Simulation summary

CaGaP (P4/nmm) by r2SCAN+rVV10 → electronic DOS in a window of about ±0.2 eV centered on the Fermi energy 0.204 states/eV per atom
NbSnBa2O6 (Fm-3m, cubic) by N12-SX → electronic DOS in a window of about ±0.2 eV centered on the Fermi energy 0.157 states/eV per atom
B19 PtMo, under +1.2% shear between [010] and [001] by HISS → electronic DOS in a window of about ±0.2 eV centered on the Fermi energy 0.331 states/eV per atom, average band velocity magnitude at E_F 6.876 10⁵ m/s, strain energy per atom 1.011 meV per atom, τ 1.827 GPa
PdIn2 (Fm-3m) by DFT (PBEsol) → electronic DOS in a window of about ±0.2 eV centered on the Fermi energy 0.374 states/eV per atom, average band velocity magnitude at E_F 11.70 10⁵ m/s, Hill-averaged shear modulus G_H 27.42 GPa, modulus of elasticity (Hill average) 74.76 GPa, elastic constant C11 125.0 GPa, elastic constant C12 74.21 GPa